DFT results

Calculations on NbW<sub>8</sub> (I4/mmm, No. 139) with r2SCAN yield a formation energy from the elements of 0.0 eV atom⁻¹.